Computed values

## Au<sub>3</sub>Sb(NO<sub>2</sub>)<sub>4</sub>(NO<sub>3</sub>)<sub>16</sub> (-1 1 1) (space group P-1)
r2SCAN+rVV10 results
surface energy: 0.21 J/m²

## Zr<sub>6</sub>Co<sub>2</sub>N (0 1 1) (space group P2<sub>1</sub>/c), without spin polarization
DFT-r2SCAN results
surface energy: 1.91 J/m²

## Mg<sub>3</sub>SeS<sub>2</sub> (1 3 -3) (space group Cc)
r2SCAN+rVV10 results
surface energy: 0.72 J/m²

## Zr<sub>2</sub>ZnAl<sub>3</sub> (20-25) (space group R-3m)
DFT-r2SCAN results
surface energy: 1.97 J/m²

## orthorhombic strontium metaplumbate (1 2 1) (space group Pnma)
DFT-r2SCAN results
surface energy: 1.00 J/m²

## P<sub>2</sub>Te<sub>2</sub>O<sub>9</sub> (1 1 1) (space group Cc)
DFT-r2SCAN results
surface energy: 0.62 J/m²

## Pd8Ge2As (space group R-3c), (0001) surface
DFT-r2SCAN results
surface energy: 1.21 J/m²

## Sc6Ga2N (space group Fm-3m), (111) surface
DFT-r2SCAN results
surface energy: 1.27 J/m²